DFT results

| crystal | space group | theory | electron-phonon resistivity at 300 K [uOhm cm] |
|---|---|---|---|
| VWMo2Si8 | Pmmm | DFT-r2SCAN | 29.1 |
| TiPd4 | I4/m | DFT-PBEsol | 66.7 |
| V2InN | R-3m, no. 166 | DFT-PBEsol | 29.4 |
| TiZr2Pt | Ama2, no. 40 | DFT-r2SCAN | 104.2 |